First-principles data

| compound | symmetry | system | method | remark | result |
|---|---|---|---|---|---|
| NdAlTeO₆ | P312 | - | a learned potential, on slabs that it relaxed and DFT didn't | - | mean surface energy of the equilibrium shape, from slabs that a learned potential relaxed and DFT didn't 1.52 J/m²; share of the equilibrium shape on its main form of face, from slabs that a learned potential relaxed and DFT didn't 37 %; flatness of the equilibrium shape, from slabs that a learned potential relaxed and DFT didn't 1.01; elongation of the equilibrium shape, from slabs that a learned potential relaxed and DFT didn't 1; sphericity of the equilibrium shape, from slabs that a learned potential relaxed and DFT didn't 0.94 |
| Cs₂PdI₂Cl₄ | I4/mmm | - | r²SCAN+rVV10 | - | density 4.43 g/cm³; energy above competing phases -28 meV/atom; cohesive energy 2.94 eV/atom |
| CuMoO4-III | P-1 | - | r2SCAN meta-GGA | - | largest atomic moment 0.65 μB; magnetisation 0.00 T; lead of parallel spins over the best other order -22 meV per magnetic atom |
| LaZr3N5 | Cm | - | r2SCAN meta-GGA | - | density 6.06 g/cm³; energy above competing phases 104 meV/atom; cohesive energy 6.70 eV/atom |
| Nd₂MgTiO₆ (neodymium magnesium titanate) | P2₁/m | (101̄) face | r2SCAN meta-GGA | - | surface energy 1.4 J/m² |
| DyCu₂Si₂ | I4/mmm | H in an interstitial position | DFT-LDA | 4f moments left out | binding energy of one added H atom -0.50 eV; volume that one added H atom takes up 2.4 Å³; change of the cell's net moment with one H atom added 0.00 μB |
| Co3ZnC | Pm-3m | - | GGA-PBE | - | volume 10 Å³ per atom |
| beryllium-doped GaAs containing 40 mol% GaP, with a dopant concentration of 10^18.5 cm⁻³, grown at 1000 °C and anion share 0.25 | - | - | VASP (PBEsol with hybrid band edges) | - | log10 of the holes per cm³ 18.50; log10 of the compensating charge per cm³ 14.44; supersaturation -0.683 eV |
| NaVO3·H2O | P21 | - | r2SCAN meta-GGA | - | energy of formation -1.9 eV per atom |
| ZnSnS3 | Cmc21 | - | r²SCAN+rVV10 | - | energy of formation -0.6 eV per atom |
| Mg₂HfPd₂ | I4/mmm | - | r2SCAN meta-GGA | - | energy of formation -0.6 eV per atom |
| Ta₂CS | P6₃/mmc | - | r²SCAN+rVV10 | - | volume 14 Å³ per atom |
| Hf2N2ICl | P21/m | - | r2SCAN meta-GGA | - | electronic permittivity by r2SCAN 5.28 |
| Ni13Sn3Te2 | I4/mmm | - | r2SCAN meta-GGA | - | energy of formation -0.1 eV per atom |
| Si:Ga ([Ga] = 10^19.82 cm⁻³) grown at 1200 °C | - | - | Our DFT code (r²SCAN) | - | log10 of the holes per cm³ 19.82; log10 of the solubility per cm³ 20.51; supersaturation -0.350 eV |
| surface with HO–Si(NH)–O–Si–CH₃ dimers under +1.5% strain | - | - | Quantum ESPRESSO (PBE, equivalent core) | - | O 1s shift 0.43 eV; Si 2p shift of the right atom 1.26 eV |
| CuAlTe2 | I-42d | - | r²SCAN+D4 | - | volume 27 Å³ per atom |
| Si face of 3C-SiC(111) with 2/3 ML of F and 1/3 ML of Br | - | - | GGA-PBEsol | counted from the hydrogen-terminated face | added surface stress -0.937 N/m |
| PbHfF₈ | Cmmm | - | r²SCAN+rVV10 | - | density 6.63 g/cm³; energy above competing phases 90 meV/atom; cohesive energy 4.71 eV/atom |
| TlPb₂BrCl₆ | P2₁/m | - | HSE06 hybrid DFT | - | computed band gap 2.5 eV |
| Hf₂V₃Os | R3̄m | - | r2SCAN meta-GGA | - | density 12.00 g/cm³; energy above competing phases -68 meV/atom; cohesive energy 6.20 eV/atom; states at Fermi level 0.76 per eV per atom |
| ordered Mg₀.₂₅Zn₀.₇₅Te | Pnma | - | r²SCAN+rVV10 | - | volume 30 Å³ per atom |
| OsIr3Al4 | I4/mmm | - | r2SCAN meta-GGA | - | energy of formation -0.9 eV per atom |
| Y₂Ru₂Al | C2/c | (111̄) face | r2SCAN meta-GGA | on (11−1), nearest to Ru | barrier to splitting adsorbed N2 in r2SCAN 1.15 eV; transition-state energy for splitting N2 in r2SCAN -0.77 eV; energy of N2's fragments side by side in r2SCAN -2.36 eV |
| Li₃LuI₆ | C2 | - | r²SCAN+rVV10 | - | net moment 0.0 μB per atom |
| Cd-doped InP (5.5×10¹⁶ cm⁻³) under +0.2% strain | - | - | VASP (PBEsol) | the next with an even envelope | splitting to the next level 7.83 meV |
| Ba3GeO | Pm-3m | (211) surface | GGA-PBE | perhaps lowered by a distortion | surface energy 0.4 J/m² |
| cryolite-type sodium hexafluorogallate | - | - | NEVPT2 | - | energy of Cr³⁺'s ⁴T2 band 2.06 eV; energy of Cr³⁺'s ⁴T1(F) band 3.10 eV |
| K₂ZrO₂S | Cmcm | - | r2SCAN meta-GGA | - | energy of formation -2.4 eV per atom |
| ThAu₂Cd | Fm3̄m | - | r2SCAN meta-GGA | - | net moment 0.0 μB per atom |
| BaCS₃ | Pna2₁ | (100) face | r²SCAN+rVV10 | - | ionization potential 4.8 eV |
| Zn₂P₂S₆ (zinc phosphorus trisulfide) | C2/m | (001) face, against: water | band alignment (HSE06, as a correction to r²SCAN+rVV10) | - | margin for making hydrogen at pH 7 by HSE06 0.69 eV; margin for making oxygen at pH 7 by HSE06 1.38 eV; limiting margin for splitting neutral water by HSE06 at the most stable face 0.69 eV |